Calculated properties

CeSnI6 [P-31c] was studied in HSE06, where its calculated minimum direct energy gap equals 1.03 eV.